Computed values

Q: What does hybrid DFT (HSE06) give for CClF$_{3}$ (Cmc2$_{1}$, No. 36)?
A: The computed lowest direct bandgap is 8.60 eV.

Task: estimate the r2SCAN+rVV10 result for SnBr$_{2}$ (Pnma, No. 62).
Answer: formation enthalpy -0.77 eV per atom
Measurements on it find a formation enthalpy of -63.6 kcal/mol (single crystal, 298 K).

Q: What does DFT (r2SCAN) give for ScAl$_{3}$B$_{8}$ (P6/mmm, No. 191)?
A: The cell volume per atom is 8.8 Å³ per atom.

Q: What does DFT (r2SCAN) give for Ti$_{2}$Nb$_{2}$CN$_{3}$ (R-3m, No. 166)?
A: The cell volume per atom is 10.3 Å³ per atom.

Q: What does hybrid DFT (HSE06) give for Na4Ti5O12 (P-3)?
A: The computed E$_{gap}$ is 4.21 eV.

Q: What does r2SCAN+rVV10 give for Ba$_{2}$ZnO$_{2}$Br$_{2}$ (C2/m, No. 12)?
A: The cell volume per atom is 24.4 Å³ per atom.

Q: What does hybrid DFT (HSE06) give for LiCuBrCl (R3m, No. 160)?
A: The computed lowest direct bandgap is 3.20 eV.

Q: What does DFT (r2SCAN) give for Hf$_{6}$RuBe$_{22}$ (Fm-3m, No. 225)?
A: The computed E$_{gap}$ is 0.00 eV.

Task: estimate the hybrid DFT (HSE06) result for Pb$_{2}$OClF (Cmme, No. 67).
Answer: computed E$_{gap}$ 3.56 eV

Task: estimate the DFT (PBE) result for KPd$_{2}$Si$_{2}$ (I4/mmm, No. 139).
Answer: computed E$_{gap}$ 0.00 eV

Q: What does hybrid DFT (HSE06) give for NaH (F-43m, No. 216)?
A: The computed E$_{gap}$ is 4.63 eV.

Q: What does r2SCAN+rVV10 give for RbZnAs (P63/mmc)?
A: The theoretical density is 4.50 g/cm3, the ΔE vs. competing phases is -84 meV atom⁻¹ and the cohesive energy per atom is 2.43 eV per atom.

Task: estimate the r2SCAN, of the electrons alone result for rock-salt AgBr (Fm-3m).
Answer: optical index n 2.286 and refractive index anisotropy (Δn) 0.000
In the lab, it shows a refractive index of 2.25 (face centered cubic, at 600 nm).

Task: estimate the r2SCAN+rVV10 result for KTl$_{2}$TaS$_{4}$ (I-42m, No. 121).
Answer: total magnetic moment per atom 0.00 μ_B/atom

Q: What does DFT (r2SCAN) give for Ba$_{2}$YNbO$_{6}$ (Fm-3m, No. 225)?
A: The theoretical density is 6.06 g/cm3, the ΔE vs. competing phases is -68 meV atom⁻¹ and the cohesive energy per atom is 6.56 eV per atom.
Experiment gives Ba2YNbO6 (Fm-3m) a density of 6.11 g/cm³.

Task: estimate the DFT (r2SCAN) result for RbAg$_{3}$Te$_{2}$ (C2/m, No. 12).
Answer: total magnetic moment per atom 0.00 μ_B/atom